Compound  Symmetry  Case  Method  Remark  Result
LiIrO$_{3}$  C2/m  -  r²SCAN  -  total magnetic moment per atom 0.00 μB per atom
(110) MgZnSnIrSbO$_{8}$ surface  P2$_{1}$2$_{1}$2$_{1}$  -  the study of adsorption in HSE06 (starting from r²SCAN's structures)  -  adsorption energy E$_{ads}$ of OH calculated with the HSE06 hybrid functional -0.48 eV
LiGeSi$_{3}$As$_{4}$  Cm  -  HSE  -  calculated direct gap E$_{g}$^dir 2.09 eV
PbMgTeO$_{6}$  P4$_{2}$nm  -  r²SCAN+rVV10  -  ρ 7.07 g/cm3; cohesive energy (E$_{coh}$) 4.31 eV atom⁻¹
FeSi$_{15}$H$_{14}$  P3  Mn-for-Fe substitution  r²SCAN+rVV10, against HSE06's band edges  relaxed again to a c axis 6% shorter than its try's  acceptor ionisation energy (E$_{A}$ − E$_{V}$) 0.57 eV; min(E$_{T}$ − E$_{V}$, E$_{C}$ − E$_{T}$) for the deepest defect level 0.57 eV; acceptor-related emission peak energy 1.20 eV; classical capture barrier 1.19 eV
Nb$_{2}$CoAl$_{3}$  P6$_{3}$/mmc  -  r²SCAN  -  shear modulus 102 GPa; E-modulus 253 GPa
B20 CoSi  P213  dilute Ti solute  r²SCAN  -  E$_{sol}$(Ti_Si) -0.68 eV; heat of solution of titanium on the silicon sublattice at the solubility limit 1.10 eV; misfit volume of substitutional titanium on the silicon sublattice 4.9 Å^3; Ti–vacancy binding energy for Ti on the Si site 0.23 eV
LiB24N24  P-31m  -  r²SCAN+D4  -  shear modulus 101 GPa; E-modulus 246 GPa